First-principles data

We ran DFT (r2SCAN) on K diffusion via vacancies in IrSi in Pnma (Si-substitutional, in a pair with V_Si, axes chosen so that c > a > b) (remark: not checked against measurements; may not be converged with the cell's size; the host rearranges differently round the pair and the lone vacancy; in the lowest pair an atom of Ir has filled the Si vacancy and left its own site empty) and found that its binding energy of the solute–vacancy pair (positive values mean binding) is 2.37 eV.

When Re migration by the vacancy mechanism in VN in P-6m2 (on V's site, paired with a vacancy of V) is calculated with RPBE on r²SCAN geometries (remark: not checked against measurements), the binding energy of the solute–vacancy pair (positive values mean binding) is 0.46 eV.

We ran RPBE on r²SCAN geometries on Os migration by the vacancy mechanism in Ti3SiC2 in P63/mmc (on Si's site, paired with a vacancy of Si) (remark: not checked against measurements; the host rearranges differently round the pair and the lone vacancy) and found that its binding energy of the solute–vacancy pair (positive values mean binding) is 0.01 eV.

When Be diffusion via vacancies in OsAl in Pm-3m (on the Os sublattice, in a pair with one Os vacancy) is calculated with RPBE on r²SCAN geometries (remark: not checked against measurements), the binding energy of the solute–vacancy pair (positive values mean binding) is 0.28 eV.

When Sb diffusion via vacancies in HfC in Fm-3m (on the Hf sublattice, in a pair with one Hf vacancy) is calculated with RPBE on r²SCAN geometries (remark: not checked against measurements), the binding energy of the solute–vacancy pair (positive values mean binding) is 2.15 eV.

We ran RPBE on r²SCAN geometries on Ru diffusion via vacancies in Ni2Al3 in P-3m1 (on the Al sublattice, in a pair with one Al vacancy) (remark: not checked against measurements; the host rearranges differently round the pair and the lone vacancy; in the lowest pair an atom of Ni has filled the Al vacancy and left its own site empty) and found that its binding energy of the solute–vacancy pair (positive values mean binding) is 0.38 eV.